1. a free-standing (-111) film of 6 cation layers cut from monoclinic (P21/c) ZrO2, bare, doped with 1 Nb for Zr and 1 N for O per 44 Å² cell, dopants in the outermost cation layer: one-shot HSE06 on r2SCAN+rVV10 orbitals and geometries (remark: the same calculation in r2SCAN+rVV10 missed its lab check) segregation energy from the film's middle (negative if favorable) -0.497 eV per Nb